Computed values

[r2SCAN with HSE06's shift] amorphous Ge50Ga16S34 (remark: a learned potential made the glass): refractive index at 1550 nm = 3.807
[r2SCAN with HSE06's shift] melt-quenched amorphous Sb24Te39Se37 (remark: a learned potential made the glass): refractive index at 1550 nm = 4.324
[r2SCAN with HSE06's shift] melt-quenched amorphous Ge37In5Te58 (remark: a learned potential made the glass): refractive index at 1550 nm = 4.543
[r2SCAN with HSE06's shift] melt-quenched amorphous Ge37Te48Se15 (remark: a learned potential made the glass): refractive index at 1550 nm = 4.229
[r2SCAN with HSE06's shift] melt-quenched amorphous As39Ge30Se31 (remark: a learned potential made the glass): refractive index at 1550 nm = 3.629
[r2SCAN with HSE06's shift] melt-quenched amorphous Ge26S74 (remark: a learned potential made the glass): refractive index at 1550 nm = 2.034
[r2SCAN with HSE06's shift] melt-quenched amorphous Si26Ag23Se51 (remark: a learned potential made the glass): refractive index at 1550 nm = 2.670
[r2SCAN with HSE06's shift] melt-quenched amorphous Ge30In19Te36S15 (remark: a learned potential made the glass): refractive index at 1550 nm = 4.267